Calculated properties

Crystal	Symmetry	Method	Bulk modulus [GPa]
NiPt7Al4	Pm	PET-OMat-S (machine-learned potential)	195